DFT results

compound  space group  functional  volume [Å³/atom]
SrCuNiAs2  I-4m2  SevenNet-0 (machine-learned potential)  19